First-principles data

boron phosphide (BP) (space group R3m), phosphorus-site oxygen, site fraction 1/25
functional: rVV10
substitution energy: -0.2 eV

Sb2Se2Te (space group R3m), tellurium-site arsenic, site fraction 1/7
functional: PBE+D3(BJ)
substitution energy: 0.7 eV

CdPbSeTe (space group R3m), tellurium-site arsenic, +3% biaxial strain in the (0001) plane (indexed on the ordered cell), 1 in 7
functional: DFT-PBEsol
substitution energy: 1.1 eV

ordered Ge0.125Si0.875 (space group R3), silicon-site phosphorus (site 1 of 3), biaxially strained by -1.5% in the (0001) plane ({111} in cubic notation), substituted fraction 1/28
functional: DFT-PBE
substitution energy: -0.1 eV

GaIn2SbAs2 (space group P3m1), gallium-site aluminum, site fraction 1/4
functional: PBE+D3(BJ)
remark: doubtful: it includes the strain energy of another functional's geometry
substitution energy: 0.0 eV

ordered Ga0.75Al0.25As (space group Pmm2), gallium-site zinc (site 2 of 2), site fraction 1/12
functional: DFT-PBE
remark: doubtful: it includes the strain energy of another functional's geometry
substitution energy: 0.7 eV

BiSnSbSe4, bismuth-site cadmium in a sheet, site fraction 1/4
functional: PBE+D3(BJ)
remark: doubtful: it includes the strain energy of another functional's geometry
substitution energy: 0.4 eV

famatinite Cu3SbS4, antimony-site tin, site fraction 1/4
functional: DFT-PBEsol
substitution energy: -1.0 eV

Ti2NbN3 (space group I4/mmm), Bi substituting for Nb, 1 in 5
functional: vdW-DF-cx
remark: doubtful: it includes the strain energy of another functional's geometry
substitution energy: 7.8 eV

SnGe5N8 (space group R-3m), C substituting for N (next to 4 Ge), 1 in 16
functional: DFT (LDA)
substitution energy: 3.4 eV

AlGaPAs (space group R3m), aluminum-site germanium, site fraction 1/7
functional: DFT-PBEsol
substitution energy: 1.7 eV

C (space group Ia-3), Ga substituting for C, 1 in 32
functional: DFT-PBEsol
substitution energy: 6.3 eV

L12 Pd3Sc (space group Pm-3m), palladium-site tin, site fraction 1/24
functional: DFT-PBEsol
remark: doubtful
substitution energy: -1.3 eV

NbZrCN (space group P4/mmm), carbon-site boron, +3.6% biaxial strain in the (001) plane (indexed on the ordered cell), 1 in 8
functional: SevenNet-0 (machine-learned potential)
substitution energy: -0.2 eV

ordered Sn0.5Si0.5O2 (space group Cmmm), tin-site bismuth, site fraction 1/4
functional: DFT-PBEsol
substitution energy: 3.4 eV

NbTa3Hf2C6 (space group Pm), carbon-site fluorine (site 2 of 6), site fraction 1/12
functional: SevenNet-0 (machine-learned potential)
substitution energy: -2.0 eV

cubic La2O3 (space group Ia-3), Ba substituting for La (site 2 of 2), 1 in 16
functional: DFT-PBEsol
substitution energy: 4.2 eV

ordered Al0.25In0.75P (space group P-43m), aluminum-site germanium, site fraction 1/4
functional: AM05
remark: doubtful: it includes the strain energy of another functional's geometry
substitution energy: 1.8 eV

ordered Pt2Ge0.5Si0.5 (space group C2/m), silicon-site indium, site fraction 1/4
functional: DFT-PBE
remark: doubtful
substitution energy: 1.8 eV

ZB indium phosphide, indium-site gallium, site fraction 1/16
functional: DFT-PBE
substitution energy: -0.2 eV

Ag4CsSe3 (space group P4/mmm), selenium-site nitrogen (4-fold site), site fraction 1/12
functional: vdW-DF-C09
remark: doubtful: it includes the strain energy of another functional's geometry
substitution energy: 3.5 eV

WTi3C4 (space group R-3m), Ta substituting for Ti (site 2 of 2), 1 in 12
functional: DFT (LDA)
remark: doubtful: it includes the strain energy of another functional's geometry
substitution energy: 0.1 eV

ordered Sn0.25Si0.75O2 (space group Immm), tin-site bismuth, site fraction 1/4
functional: DFT-PBEsol
substitution energy: 4.5 eV

GaLaMg (space group P31m), magnesium-site lithium, site fraction 1/9
functional: DFT-PBE
remark: doubtful: it includes the strain energy of another functional's geometry
substitution energy: 0.1 eV

Sb2TeSe (space group P3m1), P substituting for Te (site 2 of 3), 1 in 9
functional: DFT (LDA)
remark: doubtful: it includes the strain energy of another functional's geometry
substitution energy: 0.8 eV

zinc metastannate (ZnSnO3) (space group R3c), zinc-site gallium, site fraction 1/8
functional: PBE+D3(BJ)
remark: doubtful: it includes the strain energy of another functional's geometry
substitution energy: -0.6 eV

BiSb3Te6, Br substituting for Te (site 1 of 6) in a sheet, 1 in 12
functional: PET-OMat-S (machine-learned potential)
substitution energy: -0.4 eV

Nb2TaP3 (space group P-6m2), niobium-site hafnium, site fraction 1/8
functional: DFT-r2SCAN
remark: doubtful: it includes the strain energy of another functional's geometry
substitution energy: 0.0 eV

dhcp aluminum (space group P63/mmc), lead on a lattice site (site 2 of 2), site fraction 1/36
functional: DFT-PBE
substitution energy: 1.5 eV

Al2Ga4As5Sb (space group P3m1), arsenic-site tellurium (site 2 of 5), site fraction 1/15
functional: SevenNet-l3i5 (machine-learned potential)
substitution energy: 0.2 eV

Mg4ZnO5 (space group R-3m), N substituting for O (site 3 of 3), 1 in 20
functional: DFT-PBEsol
substitution energy: 5.0 eV

AlInPSb (space group P3m1), indium-site cadmium, site fraction 1/9
functional: DFT-r2SCAN
substitution energy: 0.1 eV